DFT results

Within B3LYP-D3(BJ) saddle energies with OrbMol vibrations in Eyring rates, HF with trifluoroacetic acid, 240 °C, 3000 Pa (remark: the pressure is the additive's, beside 1,000 Pa of HF) is found to have an additive-assisted fraction of the nitride etch rate of 0.96, a log₁₀ of the nitride etch rate (ER) in nanometers per minute of -1.59 and a decimal logarithm of the selectivity in favour of nitride of 4.32.
LiOCN (R3m, #160) was studied in r2SCAN, where its average volume per atom equals 10.8 Å3/atom.
Within r2SCAN, spinel MgIn2O4 (Fd-3m) is found to have a computed band gap Eg of 2.60 eV.
LuCo₂B₂C (I4/mmm, #139) was studied in r2SCAN, where its computed band gap Eg equals 0.00 eV.
Within r2SCAN, BaNiGa₂ (Cmcm, #63) is found to have a formation energy per atom of -0.47 eV/atom.
The (011̄1) facet of Tc₂H (P3̄m1, #164) was studied in r2SCAN+rVV10, where its E_surf equals 2.95 J/m².
Within r2SCAN+U, Vac_{O}× in Bi₂CuFeO₆ (R3, #146) (O-rich) is found to have a defect formation energy of 1.34 eV.
Mg₅ZnO₆ (P3̄m1, #164) was studied in r2SCAN, where its formation energy per atom equals -2.73 eV/atom.
germanium in Al₂₆Ga₂₂N₄₈ was studied in VASP (PBEsol, Makov-Payne), where its depth of the transition level between the +1 and −1 charge states equals -0.473 eV, its correlation energy U of the defect center equals 1.03 eV and its defect photoionization energy equals 1.17 eV.
Within our DFT code (PBEsol), Si: the Si(001) surface with 2 Sn and 1 H added, structure 9cb0a8 is found to have a total energy change from the initial state of -0.40 eV.
The (001) facet of Mg₂Pt (I4/mmm, #139) was studied in r2SCAN, where its E_surf equals 0.66 J/m².
Within r2SCAN, CdAl₂Te₄ (I4̄2m, #121) is found to have a net magnetic moment μ of 0.00 μ_B/atom.